formula & symmetry & case & method & remark & result \\
\hline
Mo & Im-3m & dissolved Cu & DFT-r2SCAN & this method missed its lab check on differences between solutes & equilibrium Ea for diffusion via vacancies, from the ground-state site 4.22 eV \\
an O vacancy near the interface of amorphous ZrO2 on amorphous Al2O3 & - & 0.5 Å into the amorphous Al2O3 from interface 2, at a site bonded to 2 Al + 1 Zr & DFT-HSE06 & one site in one model & net spin magnetic moment in charge state +2 0.00 Bohr magnetons; minimum Al-Zr distance across the vacancy (q = +2) 3.55 Å \\
clean (110)-oriented NiAl surface & - & N atom (bonded to N, and to Al and 2 Ni of the surface) of intact adsorbed N2O, coverage 1.08 per nm² & PBEsol ΔSCF on r2SCAN+rVV10 geometries & its lab check passed, but had no case like this; at best metastable, as a reacted form is lower & binding energy Eb of the nitrogen 1s level with respect to the Fermi energy after calibration to one experimental line 398.30 eV \\
amorphous Si₃N₄ with surface densities of 4.3 NH₂ and 4.3 NH per nm² & - & reaction N-H* + Ru(PhEt)(Et-chd) → N-Ru(Et-chd)(PhEt·H)* (Ru(PhEt)(Et-chd) = (1-ethyl-1,4-cyclohexadiene)(ethylbenzene)ruthenium), 1.16 nm² cell, gas at 10 Pa & transition-state theory on rev-vdW-DF2//r2SCAN+rVV10 & this method missed its lab check on sticking probabilities; a lower path may exist; crowded by its periodic images; its edge-sharing tetrahedra may be unusually reactive; one patch of a glass that a learned potential made; the adsorbed and transition states count from slightly different forms of the surface; the reference surface relaxed to a lower form; the slab has a lower form; with estimated vibrations & log10 of the rate constant from the adsorbed state in s⁻¹ at 250 °C -5.8 \\
α-cristobalite SiO₂(101) at a coverage of 4.9 OCH₃ nm⁻² & - & band of the O-C stretch of CH3 bonded to O (mixed with the Si-O stretch of O bonded to C and Si; skeletal bend at Si bonded to four O; 8 modes per cell), 1.6 nm² cell & r2SCAN+rVV10 & not checked against measurements & IR band intensity per simulation cell (electric field along the surface normal) 560 km/mol \\
Si dangling bond (backed by two Si and one O) with P in place of the Si near the interface of HfO2 on Si(001) & - & 0.6 Å into the Si from interface 2, the lower (001) face of Si against HfO2 & HISS & one site in one model; not checked against measurements & passivation reaction energy (negative if exothermic) exchanging atoms with black P and Si (Fermi level at mid-gap of Si) -0.46 eV \\
ferroelectric LiTaO₃ & R3c, no. 161 & Ta-site Zr (Zr_Ta) & DFT-r2SCAN & - & unpaired-electron count n_unp at a net charge of +3 0.0; unpaired-electron count n_unp at a net charge of 0 1; unpaired-electron count n_unp at a net charge of -1 0.0 \\
the gas-phase reaction SiMe2(OMe)2 → SiMe2(OMe) + OMe & - & - & a collision-limit estimate on PBE0-D3(BJ) & not checked against measurements & log10 k∞ (s⁻¹), upper bound, 200 °C -32.6; log10 k∞ (s⁻¹), upper bound, 300 °C -23.5; log10 k∞ (s⁻¹), upper bound, 400 °C -17.1 \\
bare Ru(0001) surface & - & bis(cyclopentadienyl)ruthenium adsorbed on a full inhibitor layer of aniline (bound by aniline → C6H6N* + ½ H2; 1.9 per nm²), less one molecule per cell,, 1.57 nm² cell & optB88-vdW//r2SCAN+rVV10 & not checked against measurements & molecular ΔE_ads (negative for binding) -1.96 eV \\
a-InGaO (In:Ga = 1:2) & - & O atom (bonded to 3 Ga; 2.85 Å from the defect) at an O vacancy (charge 0; the missing O was bonded to 4 Ga; nearest metals Ga at 1.8 Å, Ga at 2.1 Å, Ga at 2.3 Å, Ga at 2.3 Å and Ga at 3.2 Å) & HSE06 on r2SCAN geometries & such values missed their lab check; a learned potential made the glass & electric quadrupole coupling constant C_Q of the O-17 nucleus 7.14 MHz \\
clean surface of InGaZnO₄ in the amorphous phase & - & surface Zn atom (bonded to 3 O, and to O of the adsorbate; 1.5 Å below the adsorbate-free surface's top heavy atom) beside intact adsorbed CO2, coverage 0.86 per nm² & HSE06 ΔSCF on r2SCAN+rVV10 geometries & its lab check passed, but had no case like this; one small patch, and a learned potential made the glass; its calibration, in a metal, may not carry over; a bond of the surface opens & Zn 2p3/2 core ionization energy (relative to the vacuum level of the surface with no adsorbate, calibrated using one experimental peak) 1027.63 eV \\
CCHCHCCHCHC adsorbate on Rh(211) & - & - & r2SCAN+rVV10//rev-vdW-DF2 & the same calculation in rev-vdW-DF2 missed its lab check; the slab's lower magnetic state isn't used & formation energy relative to CH₄(g) and H₂(g) 6.54 eV \\
gas-phase dissociative ionization e⁻ + NbMe → Nb + CH3⁺ + 2 e⁻ & - & - & B2GP-PLYP-D3(BJ)//ωB97X-D3(BJ) & not checked against measurements & 0 K thermochemical threshold energy 12.33 eV \\
α-Al₂O₃ & - & Al-site P (P_Al), charge +1, spin 1/2, about C3 symmetry & PBEsol on HSE06 geometries & this charge is never the stable one & integrated spin density summed over all Al sites 0.03 electrons; integrated spin density summed over all O sites 0.53 electrons; integrated spin density summed over all P sites 0.44 electrons \\
H-terminated Si(111) (one H per surface Si atom) & - & band of the rock of CH2 bonded to C and N (mixed with the rock of CH3 bonded to C; 3 modes per cell) at the reacting site after the step Si-H* + Hf(NEtMe)4 → Si-Hf(NEtMe)3* + HNEtMe, 1.2 nm² cell & r2SCAN+rVV10 & not checked against measurements; this method's intensities are noisy on Si and Ge, and weak ones by twofold or more; the product may have lower forms & IR band intensity per simulation cell (electric field along the surface normal) 0.2 km/mol \\
unimolecular decomposition Si(SiH₃)F⁻ → F + Si(SiH₃)⁻ in vacuum & - & - & ωB97M-V//ωB97X-D3(BJ) & not checked against measurements & ΔE of dissociation at 0 K 5.60 eV \\
substitutional Si on the C site near the SiO₂/4H-SiC(112̄0) interface & - & 2.0 Å into the 4H-SiC from interface 2, at a site bonded to 4 Si & DFT-HSE06 & one site in one model; one charge is only metastable; this method missed its lab check & vertical (-1 → 0) level relative to the valence band maximum of 4H-SiC 2.63 eV; E_relax after vertical transition (-1 → 0) 0.66 eV; ΔQ = (Σ mi ΔR_i²)^½ between charge states 0 and -1 1.9 amu^½ Å \\
amorphous 2:1:3 indium-gallium-zinc oxide & - & O atom (bonded to 1 In and 3 Zn; 3.59 Å from the defect) at an O vacancy (charge 0; the missing O was bonded to 2 In, 1 Ga and 1 Zn; nearest metals In at 1.9 Å, In at 2.2 Å, Ga at 2.4 Å, Zn at 3.0 Å and Zn at 3.4 Å) & LAK on r2SCAN geometries & such values missed their lab check; a learned potential made the glass; includes a lasting rearrangement of the glass & electric quadrupole coupling constant C_Q of the O-17 nucleus -1.76 MHz \\
c-BN & - & B-site La (La_B), neutral & DFT-HSE06 & from a small supercell, whose images affect the defect strongly & diagonal element of the isotropic on-site force-constant matrix of La 38.9 eV/Å² \\
vacuum-separated Hf₀.₅Zr₀.₅O₂ (010) slab containing 6 cation planes and constructed from the non-centrosymmetric orthorhombic structure (space group Pca2_1) & - & polar axis c, Hf and Zr in alternate planes, with 4 H2O taken up on each face per 27 Å² cell & r2SCAN+rVV10 & not checked against measurements & mid-film polar off-centering as a proportion of bulk, measured along the bulk off-centering direction 103 %; abs. IP polar displacement, cations vs. anions, film center 0.297 Å; size of the out-of-plane polar shift between the cation and anion sublattices in the middle of the film 0.000 Å \\
*WO₂F → *WO₂ + *F over W(110) & - & - & RPBE//rev-vdW-DF2 & this method puts whole depositions too far uphill & ΔE_rxn (species adsorbed separately) 0.16 eV \\
gas-phase reaction MoOCl4 + C6H5OH → MoO(OC6H5)Cl3 + HCl & - & second reactant: a molecular model of a phenolic hydroxyl; surface modeled: an oxidised carbon mask, or a resist & ωB97M-V//ωB97X-D3(BJ) & not checked against measurements & ΔHr(T = 298 K) -34.9 kJ/mol; reaction free energy ΔG at 100 °C and 1 bar -22.8 kJ/mol; reaction free energy ΔG at 200 °C and 1 bar -18.7 kJ/mol; reaction free energy ΔG at 300 °C and 1 bar -14.5 kJ/mol; reaction free energy ΔG at 400 °C and 1 bar -10.3 kJ/mol \\
bare Cu(111) & - & reaction HfCl4 → HfCl3* + Cl* at a full inhibitor layer of diethyl sulfide (bound by Et2S → C4H9S* + ½ H2; 2.7 per nm²), less one molecule per cell,, 1.48 nm² cell, gas at 10 Pa & transition-state theory on r2SCAN+rVV10 & not checked against measurements; the inhibitors move aside, over an unknown barrier; with estimated vibrations & Arrhenius activation energy at 250 °C, relative to the adsorbed state 0.20 eV; log10 of the forward prefactor in s⁻¹ at 250 °C, with the adsorbed state as the initial state 13.1; log10 of the rate constant from the adsorbed state in s⁻¹ at 250 °C 11.2; log10 of the back-reaction rate constant in s⁻¹ at 250 °C 11.2; lg(rf / s⁻¹) per site, reverse reaction excluded, T = 250 °C 4.1 \\
m-HfO₂ & - & Ru interstitial defect (Ruᵢ), in its lowest form at each charge & DFT-r2SCAN & the supercell may bias an open shell's anisotropy; not checked against measurements & rate of change of the formation energy with equibiaxial tensile strain in (001), charge +1, Fermi level at the top of the valence band -155 meV/%; strain derivative of the defect formation energy under uniaxial tension along [100], charge state +1, Fermi level at the VBM -76 meV/% \\
BaPdSi & P2₁3, no. 198 & r2SCAN structure & r2SCAN + SOC + Boltzmann transport with a constant mean free path & not checked against measurements & [ρ(B) − ρ(0)]/ρ(0) (orbital, B ⊥ J, mean of three axes, Bλ = 100 T nm) 1.6 %; [ρ(B) − ρ(0)]/ρ(0) (orbital, B ⊥ J, mean of three axes, Bλ = 1000 T nm) 56 %; orbital LMR at B × MFP = 100 T nm (mean of three axes) 0.39 %; orbital LMR at B × MFP = 1000 T nm (mean of three axes) 7.5 % \\
gas-phase dissociative ionization e⁻ + CoMe → Co⁺ + CH3 + 2 e⁻ & - & - & B2GP-PLYP-D3(BJ)//ωB97X-D3(BJ) & not checked against measurements; the double hybrid and the other functionals disagree; spin-contaminated; an electronic state is unsure & 0 K thermochemical threshold energy 9.17 eV \\
CH₃C(a) → CH₃(a) + C(a), IrAl(110), Al/Ir termination & - & - & harmonic transition-state theory on r2SCAN+rVV10//rev-vdW-DF2 & the same calculation in rev-vdW-DF2 missed its lab check on barriers & log10 k_fwd (s⁻¹) at 200 °C -9.9; log10 k_fwd (s⁻¹) at 300 °C -5.9; log10 k_fwd (s⁻¹) at 400 °C -3.1; log10 of the site-normalized backward rate constant in s⁻¹ at unit coverages, 300 °C 4.1 \\
GeSi₃ & P4̄m2, no. 115 & Ge-site Sr (Sr_Ge), an ordered alloy & DFT-r2SCAN & - & nearest-neighbour Sr–Si distance, charge state 0 2.97 Å; magnitude of the Sr displacement from its lattice site for defect charge 0 1.11 Å; nearest-neighbour Sr–Si distance, charge state -1 3.04 Å; magnitude of the Sr displacement from its lattice site for defect charge -1 1.10 Å; nearest-neighbour Sr–Si distance, charge state -2 3.04 Å; magnitude of the Sr displacement from its lattice site for defect charge -2 1.12 Å \\
the gas-phase dissociative ionization e⁻ + VO(OMe) → VO + OCH3⁺ (rearranged) + 2 e⁻ & - & - & PBE0-D3(BJ)//ωB97X-D3(BJ) & not checked against measurements & 0 K thermochemical threshold energy 11.08 eV \\
amorphous Ga2O3 & - & O atom (bonded to 3 Ga; 3.62 Å from the defect) (the lower in coupling of 2 such) at an O vacancy holding one H (charge -1; as H on metal; the missing O was bonded to 3 Ga; nearest metals Ga at 1.7 Å, Ga at 1.8 Å, Ga at 2.5 Å, Ga at 3.0 Å and Ga at 3.7 Å) & LAK on r2SCAN geometries & such values missed their lab check; a learned potential made the glass; metals trap two of the electrons, and in HSE06 such forms are almost never as stable as charge +1 & electric quadrupole coupling constant C_Q of the O-17 nucleus -6.00 MHz \\
gas-phase dissociation NiMe2 → NiMe + CH3 & - & - & r2SCAN-D4//ωB97X-D3(BJ) & not checked against measurements; a ground state's spin is unsure & BDE at 0 K 1.93 eV \\
TiO₂(110) (rutile, initially clean) following 1:2 O-to-F exchange of 7.8 O/nm² & - & reaction O(surface) + 2 HF(g) → 2 F(surface) + H2O(g), 1.15 nm² cell & r2SCAN+rVV10 & not checked against measurements; a rebuilt layer, which a real surface needn't reach; sensitive to the slab's thickness & mean ΔE_rxn from zero up to this coverage -1.42 eV; interval-averaged reaction energy (coverage from 5.2/nm² to the current coverage) -1.14 eV \\